DFT results

We ran HSEsol on PtNi3 (space group I4/mmm) and found that its DOS within ~0.2 eV of EF is 0.418 states/eV per atom, its degree of spin polarisation around EF is -55.66 % and its largest local magnetic moment (spin contribution) is 1.092 μB.
We ran HSE03 on the (10-10) surface of La3Bi2Se (space group P-3m1) (11.7 Å film) and found that its DOS within ~0.2 eV of EF is 0.565 states/eV per atom.
We ran DFT-HSE06 on CaGa2Ni2 (space group No. 139) and found that its DOS within ~0.2 eV of EF is 0.433 states/eV per atom.
We ran optPBE-vdW on the (100) surface of BaCaPt (space group P4/nmm) (7.1 Å film) and found that its DOS within ~0.2 eV of EF is 0.361 states/eV per atom.
We ran r2SCAN+D4 on a (001)-oriented orthorhombic B2CU surface (t_film = 8.1 Å) and found that its DOS within ~0.2 eV of EF is 0.943 states/eV per atom.
We ran DFT-r2SCAN on a slab model of the (101) surface of Cu2Pd3V (thickness ≈ 13 Å, indexed as {301} in the underlying tetragonal cell, Zn substituted for the outermost Cu) and found that its DOS within ~0.2 eV of EF is 0.648 states/eV per atom.
We ran DFT-HSE06 on a (110)-oriented BaBi2In3 surface (space group No. 12) (t_film = 15.9 Å) and found that its DOS within ~0.2 eV of EF is 0.285 states/eV per atom.
When a (100)-oriented MgSrZn surface (space group No. 129) (t_film = 9.0 Å) is calculated with r2SCAN+rVV10+SOC (remark: doubtful), the DOS within ~0.2 eV of EF is 0.725 states/eV per atom.